First-principles data

PBEsol run on Zn2ZrTiN4 (P3m1), (01-13) surface (remark: may be polar) finished: surface energy = 1.28 J/m²
PBEsol run on Sc2Nb2VIn (P4/mmm), (110) surface finished: surface energy = 1.56 J/m²
r2SCAN run on TaFeAs (F-43m), (110) surface, no spin finished: surface energy = 2.43 J/m²
r²SCAN+rVV10 run on Na2Sn2Br3Cl3 (R3), (02-21) surface finished: surface energy = 0.21 J/m²
r²SCAN+rVV10 run on HgZn2SbI3 (Pmm2), (010) surface finished: surface energy = 0.29 J/m²
r²SCAN+rVV10 run on AlSb(BO3)2 (R-3), (10-17) surface finished: surface energy = 0.63 J/m²
r2SCAN run on TaVRe2 (Fm-3m), (221) surface finished: surface energy = 3.65 J/m²
r2SCAN run on ErScZr2Ru4 (P4mm), (100) surface finished: surface energy = 2.18 J/m²